DFT results

compound	case	theory	remark	Gibbs energy of the reactant complex relative to the separated reactants (25 °C) [kJ/mol]	Gibbs energy of the intermediate relative to the separated reactants (adduct, 25 °C) [kJ/mol]	Gibbs energy of the second transition state relative to the separated reactants (Si-O forms, Si-Si breaks and O-Cl breaks, 25 °C) [kJ/mol]	Gibbs energy of the product complex relative to the separated reactants (25 °C) [kJ/mol]
solution-phase oxidation by ClO⁻ of the Si–Si linkage in Si(SiH$_{3}$)$_{2}$F–SiH$_{3}$ (a cluster mimicking silicon, with water as solvent)	3 extra explicit H2O, [etchant] = 1 M, multistep oxidation pathway	r2SCAN-D4/SMD//B3LYP-D4	this method missed its lab check	33.0	4.4	5.5	-469.7